First-principles data

Calculations on a (110) slab of RuRhAl₂ (Fm3̄m, cubic) (8.4 Å thick film) with HSE yield an E_vac − EF of 4.7 eV.

With r²SCAN, we obtain for a (112̄0) slab of Tl₂GeF₆ (P3̄m1, trigonal) (8.7 Å thick film) a surface energy γ of 0.3 J m-2.

Calculations on a (010) slab of Cu₂GeS₂Se (Imm2, orthorhombic) (11.2 Å thick film) with HISS yield an electron affinity χ of 4.4 eV.

Calculations on the neutral H interstitial in Ba₂AlTaO₆ (Fm3̄m, cubic) (pure-element reservoirs, 40-atom supercell) with MACE-MPA-0 (machine-learned potential) yield a formation enthalpy of 1.1 eV.

With DFT-LDA, we obtain for Mg3Cd3Zn2O8 (Amm2) a calculated largest spacing between adjacent energy levels near the Fermi level of 0.415 eV and a calculated E_gap (HOMO-LUMO) of 0.415 eV.

With BEEF-vdW, we obtain for a (110) slab of ScTe (P4/nmm, tetragonal) (11.3 Å thick film) a density of electronic states g(E) within roughly 0.2 eV on either side of the Fermi level of 0.773 states/eV per atom.

With r²SCAN+rVV10, we obtain for a (100) slab of Mg₄Rh₃Cu (I4/mmm, tetragonal) (6.6 Å thick film) an E_vac − EF of 4.4 eV.

Calculations on Pd6Pt2ZnCd3 (I4mm) with r²SCAN yield a volume of 16 Å³/atom.

Calculations on a sheet of HfZrTi2S8 (C2/m) (2 layers) with HISS yield a calculated lowest direct band-gap energy E_dir of 1.605 eV and a directional harmonic mean hole mass ⟨1/mh*⟩⁻¹ of 0.244 m0.

Calculations on a (110) slab of LaNi₃Zn₂ (Cmcm, orthorhombic) (18.4 Å thick film) with vdW-DF3-opt2 yield an E_vac − EF of 3.7 eV.

With GGA-PBEsol, we obtain for Sn₂SeSO₁₀ (C2, monoclinic) a bulk modulus of 57 GPa.

With HSEsol, we obtain for Nb₂SiSTe (P3m1, trigonal) a calculated band-gap energy of 0.0 eV.

With mBEEF, we obtain for an Ag substitutional on Hf in HfGeO₄ (C2/c, monoclinic) (site fraction 1/4) a total spin moment per cell of 1 μB and a largest atomic spin magnetic moment of 0.326 μB.

With r²SCAN, we obtain for InHfZr4N4 (Cm) a volume of 15 Å³/atom.

Calculations on NiSn₂ (Fm3̄m, cubic) with DFT-LDA (remark: doubtful) yield a density of electronic states g(E) within roughly 0.4 eV on either side of the Fermi level of 0.382 states/eV per atom.

Calculations on a (111) slab of L12 TaRh₃ (4.4 Å thick film) with HSE yield a density of electronic states g(E) within roughly 0.2 eV on either side of the Fermi level of 0.683 states/eV per atom.

With DFT-LDA, we obtain for a (112̄0) slab of Y₄PtZn₂Al (R3̄m, rhombohedral) (12.4 Å thick film) a density of electronic states g(E) within roughly 0.2 eV on either side of the Fermi level of 0.707 states/eV per atom.

With r²SCAN, we obtain for a neutral S vacancy (next to 1 Pt and 1 S) in BaPtS₆ (P1̄, triclinic) (pure-element reservoirs, 24-atom supercell) a formation enthalpy of 1.7 eV.

Calculations on the (110) surface of ScHfRuCo (F-43m) (6.7 Å film) with HISS+SOC yield an E_vac − EF of 4.0 eV.

Calculations on I substituting for Se in Pd5Se2 (P-1) (1 in 8) with r²SCAN yield a ΔE_sub of 1.1 eV.

With GGA-PBEsol, we obtain for Be₈Se₅O₃ (Cm, monoclinic) a ΔHf of -1.3 eV atom⁻¹.

Calculations on a neutral Pd vacancy in PdCuZn₂ (P4/mmm, tetragonal) (supercell of 32 atoms) with OFR2 yield a density of electronic states g(E) within roughly 0.4 eV on either side of the Fermi level of 0.319 states/eV per atom.

With r²SCAN, we obtain for a neutral Si vacancy (next to 1 Ge and 3 Sn) in Si2GeSn (P-3m1) (32-atom cell) a calculated E_gap (HOMO-LUMO) of 0.000 eV.

Calculations on cubic In₂Ge₂O₇ with BLYP yield a calculated largest spacing between adjacent energy levels near the Fermi level of 1.557 eV and a calculated E_gap (HOMO-LUMO) of 1.557 eV. Experimentally, In2Ge2O7 (C2/m) has a band gap of 4.43 eV.

With GGA-PBEsol, we obtain for La₂CuSi₂ (C2/m, monoclinic) a ΔHf of -0.7 eV atom⁻¹.

Calculations on Pd₂Sn₂Te₇Se (P1, triclinic) with GGA-PBEsol yield a ΔHf of -0.2 eV atom⁻¹.

With MACE-MPA-0 (machine-learned potential), we obtain for In2BiO5 (C2/c) a lowest zone-centre optic mode frequency (negative when imaginary) of 74.40 cm-1.

With HSE, we obtain for the (10-10) surface of BaMnP2Se8 (P-3) (10.5 Å film) a largest atomic spin magnetic moment of 3.870 μB.

Calculations on HfTiSe3Te (Pm) with r²SCAN yield a density of electronic states g(E) within roughly 0.4 eV on either side of the Fermi level of 0.260 states/eV per atom.

Calculations on a sheet of VTeI (P2₁/m, monoclinic) (1 monolayer) with MVS yield a largest atomic spin magnetic moment of 2.086 μB.

With r²SCAN, we obtain for Pb substituting for Cu in Cu2ZnSnS4 (I-42m) (1 in 10) a ΔE_sub of 1.7 eV.

Calculations on a W substitutional on Ti in Zr₃Ti₂Sb₃ (P6₃/mcm, hexagonal) (site fraction 1/8) with HSE (remark: doubtful: it includes the strain energy of another functional's geometry) yield a ΔE_sub of 2.1 eV.